First-principles data

Compound	Space group	Method	Result
LiMg2ReH6	R-3m	r2SCAN	valence-band hole effective mass within the ab plane 2.0 mₑ
HfNb8	C2/m	r2SCAN	mean atoms-in-molecules (AIM) charge on Hf 0.71 e; mean atoms-in-molecules (AIM) charge on Nb -0.09 e
Cu2PdPt	R3m	r2SCAN	400–700 nm absorption cross section per volume of a sphere in water in the small-particle limit 18 μm²/μm³; 700–1350 nm absorption cross section per volume of a sphere in water in the small-particle limit 4.0 μm²/μm³
FeIn2Se4	I-4	HSE06	computed smallest valence-to-conduction band separation at the same k-point 2.14 eV
CuNaS3Th	Cmcm	r2SCAN	Cu–S nearest-neighbor distance 2.30 Å; Th–S nearest-neighbor distance 2.78 Å; Na–S nearest-neighbor distance 2.98 Å
GdLi3P2	P-3m1	r2SCAN	maximum sphere-projected spin moment 7.01 μB
C14H10CdN2O5	P2/c	r2SCAN+rVV10	H–O nearest-neighbor distance 0.98 Å; H–C nearest-neighbor distance 1.08 Å; C–O nearest-neighbor distance 1.26 Å; N–N nearest-neighbor distance 1.26 Å; C–C nearest-neighbor distance 1.38 Å; Cd–O nearest-neighbor distance 2.22 Å
B2La3N3	P2/m	r2SCAN	average interband ε₂ between 800 and 2500 nm 8.9
CsCrF6	R-3m	HSE06	computed smallest valence-to-conduction band separation at the same k-point 2.87 eV
BaF6MgV	P-31c	r2SCAN+U	fully spin-polarised energy range at the top of the valence band 5.19 eV; fully spin-polarised energy range at the bottom of the conduction band 0.20 eV
MnH2P3O10·2H2O	P2/c	r2SCAN+U+rVV10	elastic constant C46 6.1 GPa
AlBaO6Os	P312	r2SCAN	mean atomic volume 14 Å³/atom